Calculated properties

Calculations on an O atom (bonded to 2 Ga and 2 Zn; 4.00 Å from the defect) at an O vacancy holding one H (charge +1; as H on metal; the missing O was bonded to 1 Ga and 2 Zn; nearest metals Ga at 1.7 Å, Zn at 2.0 Å, Zn at 2.1 Å, Ga at 3.0 Å and Zn at 3.4 Å) in amorphous GaZnO_x (Ga/Zn = 1/2) with LAK on r2SCAN geometries (remark: such values missed their lab check; a learned potential made the glass) yield a ¹⁷O quadrupolar coupling constant C_Q of 3.44 MHz.
With r²SCAN, we obtain for an O atom (bonded to 2 In and 1 Ga; 3.66 Å from the defect) at an O vacancy holding two H (charge +2; as one H on metal and a hydroxyl; the missing O was bonded to 2 In and 1 Ga; nearest metals Ga at 1.9 Å, In at 2.3 Å, In at 2.4 Å, In at 3.4 Å and Ga at 3.5 Å) in amorphous In-Ga oxide (In:Ga = 1:2) (remark: such values missed their lab check; a learned potential made the glass; includes a lasting rearrangement of the glass) a ¹⁷O quadrupolar coupling constant C_Q of 5.65 MHz and a quadrupolar asymmetry of 0.51.
With r²SCAN, we obtain for an O atom (bonded to 4 Ga; to 3 Ga without the defect; 3.25 Å from the defect) at interstitial H (charge -1; as a hydroxyl; nearest metals Ga at 2.4 Å, Ga at 2.5 Å, Ga at 2.7 Å, Ga at 3.3 Å and Ga at 3.3 Å) in non-crystalline Ga2O3 (remark: such values missed their lab check; a learned potential made the glass; metals trap two of the electrons; includes a lasting rearrangement of the glass) a ¹⁷O quadrupolar coupling constant C_Q of 3.38 MHz and a quadrupolar asymmetry of 0.63.
With LAK on r2SCAN geometries, we obtain for an O atom (bonded to 2 Ga and 1 Zn at 1.83 to 1.95 Å) (the lower in coupling of 2 such) in amorphous GaZnO_x (Ga/Zn = 5/1) (defect-free, melt-quenched sample 8) (remark: such values missed their lab check; a learned potential made the glass) a ¹⁷O quadrupolar coupling constant C_Q of 4.32 MHz.
With LAK on r2SCAN geometries, we obtain for an O atom (bonded to 2 In and 2 Zn at 1.94 to 2.23 Å) in amorphous InZnO_x (In/Zn = 1/2) (defect-free, melt-quenched sample 4) (remark: such values missed their lab check; a learned potential made the glass; the sign means little, as η is near 1) a ¹⁷O quadrupolar coupling constant C_Q of 1.85 MHz.
With r²SCAN, we obtain for an O atom (bonded to 1 In and 2 Ga; 3.79 Å from the defect) at interstitial H (charge -1; as H on metal; nearest metals Zn at 1.6 Å, Ga at 1.8 Å, In at 3.1 Å, In at 3.3 Å and In at 3.3 Å) in amorphous In-Ga-Zn oxide (In:Ga:Zn = 3:1:1) (remark: such values missed their lab check; a learned potential made the glass; usually not the lowest form at this charge) a ¹⁷O quadrupolar coupling constant C_Q of 4.77 MHz and a quadrupolar asymmetry of 0.26.
Calculations on an O atom (bonded to 2 In and 1 Ga; 2.52 Å from the defect) at an O vacancy (charge +2; the missing O was bonded to 2 In and 2 Ga; nearest metals Ga at 2.1 Å, In at 2.3 Å, Ga at 2.4 Å, In at 2.7 Å and Ga at 3.3 Å) in amorphous In-Ga-Zn oxide (In:Ga:Zn = 2:3:1) with HSE06 on r2SCAN geometries (remark: such values missed their lab check; a learned potential made the glass) yield a ¹⁷O quadrupolar coupling constant C_Q of 5.20 MHz.
With r2SCAN with semicore states, we obtain for an O atom (bonded to 3 In and 1 Zn at 2.00 to 2.22 Å) in amorphous indium gallium zinc oxide with an atomic ratio of In:Ga:Zn = 5:1:3 (defect-free, melt-quenched sample 6) (remark: such values missed their lab check; a learned potential made the glass) a ¹⁷O quadrupolar coupling constant C_Q of 4.60 MHz.
Calculations on an O atom (bonded to 3 In; 3.16 Å from the defect) at an O vacancy (charge 0; the missing O was bonded to 4 In; nearest metals In at 1.9 Å, In at 2.2 Å, In at 2.3 Å, In at 2.7 Å and In at 3.9 Å) in amorphous In-Ga-Zn oxide (In:Ga:Zn = 4:1:1) with HSE06 on r2SCAN geometries (remark: such values missed their lab check; a learned potential made the glass) yield a ¹⁷O quadrupolar coupling constant C_Q of 5.54 MHz.
With r²SCAN, we obtain for an O atom (bonded to 1 In and 3 Zn; to 1 Ga and 2 Zn without the defect; 2.66 Å from the defect) at an O vacancy holding two H (charge 0; as two H on metals; the missing O was bonded to 1 In and 3 Zn; nearest metals Zn at 1.8 Å, In at 1.9 Å, Zn at 2.0 Å, Zn at 3.2 Å and Zn at 3.2 Å) in a-InGaZnO4 (low density, 4.75 g/cc) (remark: such values missed their lab check; a learned potential made the glass; includes a lasting rearrangement of the glass) a ¹⁷O quadrupolar coupling constant C_Q of 2.59 MHz and a quadrupolar asymmetry of 0.56.
Calculations on an O atom (neighbours Ga at 2.06 Å (which has 4 O), In at 2.18 Å (5 O), In at 2.18 Å (6 O), In at 2.21 Å (6 O); 3.72 Å from the defect) at an O vacancy holding one H (charge -1; as H on metal; the missing O was bonded to 4 In; nearest metals In at 2.0 Å, In at 2.5 Å, In at 2.5 Å, Ga at 2.7 Å and In at 3.2 Å) in amorphous In-Ga-Zn oxide (In:Ga:Zn = 10:1:1) with LAK on r2SCAN geometries (remark: such values missed their lab check; a learned potential made the glass; it may ionize in a larger cell; metals trap two of the electrons, and in HSE06 such forms are almost never as stable as charge +1; includes a lasting rearrangement of the glass) yield a ¹⁷O quadrupolar coupling constant C_Q of -1.80 MHz and a quadrupolar asymmetry of 0.61.
Calculations on an O atom (of a hydroxyl; neighbours In at 2.21 Å (which has 5 O), In at 2.24 Å (6 O), In at 2.25 Å (6 O); H at 0.970 Å; 0.97 Å from the defect) at an O vacancy holding two H (charge +2; as one H on metal and a hydroxyl; the missing O was bonded to 3 In and 1 Ga; nearest metals In at 2.1 Å, Ga at 2.2 Å, In at 2.2 Å, In at 2.5 Å and In at 3.4 Å) in amorphous InGaO_x (In/Ga = 3/1) with LAK on r2SCAN geometries (remark: such values missed their lab check; a learned potential made the glass) yield a ¹⁷O quadrupolar coupling constant C_Q of -6.61 MHz and a quadrupolar asymmetry of 0.36.
Calculations on an O atom (bonded to 1 In and 2 Ga at 1.83 to 2.15 Å) in amorphous InGaO_x (In/Ga = 2/1) (defect-free, melt-quenched sample 8) with LAK on r2SCAN geometries (remark: such values missed their lab check; a learned potential made the glass) yield a ¹⁷O quadrupolar coupling constant C_Q of 4.88 MHz.
Calculations on an O atom (bonded to 3 In and 1 Ga; 3.41 Å from the defect) at an O vacancy with one H 3.4 Å away (charge -1; as H on metal; the missing O was bonded to 3 In and 1 Zn; the metals nearest to the vacant site are Ga at 1.6 Å, In at 1.7 Å, In at 2.4 Å, Zn at 3.0 Å and In at 3.6 Å) in amorphous indium gallium zinc oxide with an atomic ratio of In:Ga:Zn = 2:1:1 with LAK on r2SCAN geometries (remark: such values missed their lab check; a learned potential made the glass; metals trap two of the electrons, and in HSE06 such forms are almost never as stable as charge +1) yield a ¹⁷O quadrupolar coupling constant C_Q of 1.71 MHz.
With LAK on r2SCAN geometries, we obtain for an O atom (bonded to 3 Ga and 1 Zn at 1.95 to 2.09 Å) in amorphous GaZnO_x (Ga/Zn = 2/1) (defect-free, melt-quenched sample 5) (remark: such values missed their lab check; a learned potential made the glass) a ¹⁷O quadrupolar coupling constant C_Q of 1.79 MHz.
With r2SCAN with semicore states, we obtain for an O atom (bonded to 2 In and 1 Zn at 1.94 to 2.11 Å) in amorphous indium gallium zinc oxide with an atomic ratio of In:Ga:Zn = 5:1:6 (defect-free, melt-quenched sample 6) (remark: such values missed their lab check; a learned potential made the glass) a ¹⁷O quadrupolar coupling constant C_Q of 4.16 MHz.
With r2SCAN with semicore states, we obtain for an O atom (bonded to 4 In at 2.10 to 2.33 Å) in amorphous InZnO_x (In/Zn = 5/1) (defect-free, melt-quenched sample 6) (remark: such values missed their lab check; a learned potential made the glass) a ¹⁷O quadrupolar coupling constant C_Q of 3.31 MHz.
With HSE06 on r2SCAN geometries, we obtain for an O atom (bonded to 1 In, 1 Ga and 2 Zn; to 2 In and 2 Zn without the defect; 3.79 Å from the defect) at an O vacancy (charge +2; the missing O was bonded to 1 In and 3 Zn; nearest metals Zn at 1.9 Å, Zn at 2.1 Å, In at 2.5 Å, Zn at 2.6 Å and Zn at 3.1 Å) in amorphous indium gallium zinc oxide with an atomic ratio of In:Ga:Zn = 2:1:3 (remark: such values missed their lab check; a learned potential made the glass) a ¹⁷O quadrupolar coupling constant C_Q of -2.49 MHz.
With r²SCAN, we obtain for an O atom (bonded to 1 In and 3 Zn; 2.68 Å from the defect) at an O vacancy holding one H (charge +1; as H on metal; the missing O was bonded to 1 In and 3 Zn; nearest metals Zn at 1.9 Å, Zn at 2.3 Å, Zn at 2.5 Å, In at 2.8 Å and Zn at 3.8 Å) in amorphous indium gallium zinc oxide with an atomic ratio of In:Ga:Zn = 2:1:2 (remark: such values missed their lab check; a learned potential made the glass) a ¹⁷O quadrupolar coupling constant C_Q of 2.88 MHz and a quadrupolar asymmetry of 0.82.
Calculations on an O atom (bonded to 1 Ga and 2 Zn; to 2 Ga and 1 Zn without the defect; 2.36 Å from the defect) at interstitial H (charge -1; as a hydroxyl; nearest metals Ga at 2.5 Å, Zn at 2.6 Å, Zn at 2.8 Å, Zn at 2.8 Å and Ga at 3.1 Å) in amorphous GaZnO_x (Ga/Zn = 1/1) with r²SCAN (remark: such values missed their lab check; a learned potential made the glass; metals trap two of the electrons; includes a lasting rearrangement of the glass) yield a ¹⁷O quadrupolar coupling constant C_Q of 4.71 MHz and a quadrupolar asymmetry of 0.58.
Calculations on an O atom (bonded to 2 In and 1 Ga; 3.29 Å from the defect) at interstitial H (charge -1; as a hydroxyl; nearest metals In at 2.6 Å, Zn at 2.6 Å, In at 2.7 Å, Ga at 2.8 Å and Ga at 3.0 Å) in amorphous In-Ga-Zn oxide (In:Ga:Zn = 3:2:1) with LAK on r2SCAN geometries (remark: such values missed their lab check; a learned potential made the glass; it may ionize in a larger cell; metals trap two of the electrons, and in HSE06 such forms are almost never as stable as charge +1) yield a ¹⁷O quadrupolar coupling constant C_Q of 4.41 MHz.
With HSE06 on r2SCAN geometries, we obtain for an O atom (bonded to 4 Zn; 2.90 Å from the defect) at an O vacancy holding two H (charge +2; as one H on metal and a hydroxyl; the missing O was bonded to 4 Zn; nearest metals Zn at 1.9 Å, Zn at 2.0 Å, Zn at 2.2 Å, Zn at 2.4 Å and Zn at 2.7 Å) in amorphous InZnO_x (In/Zn = 1/5) (remark: such values missed their lab check; a learned potential made the glass) a ¹⁷O quadrupolar coupling constant C_Q of 0.73 MHz.
With LAK on r2SCAN geometries, we obtain for an O atom (bonded to 1 In, 1 Ga and 2 Zn; 3.21 Å from the defect) at an O vacancy (charge 0; the missing O was bonded to 1 Ga and 2 Zn; nearest metals Ga at 1.5 Å, Zn at 1.7 Å, Zn at 2.2 Å, Zn at 3.1 Å and Zn at 3.2 Å) in amorphous indium gallium zinc oxide with an atomic ratio of In:Ga:Zn = 1:1:4 (remark: such values missed their lab check; a learned potential made the glass) a ¹⁷O quadrupolar coupling constant C_Q of -2.00 MHz.
With HSE06 on r2SCAN geometries, we obtain for an O atom (bonded to 1 In and 2 Ga; 3.99 Å from the defect) at interstitial H (charge -1; as H on metal; nearest metals Ga at 1.5 Å, Ga at 2.6 Å, Ga at 2.7 Å, In at 2.8 Å and Ga at 3.1 Å) in amorphous InGaO_x (In/Ga = 1/5) (remark: such values missed their lab check; a learned potential made the glass; usually not the lowest form at this charge; includes a lasting rearrangement of the glass; the sign means little, as η is near 1) a ¹⁷O quadrupolar coupling constant C_Q of 3.06 MHz.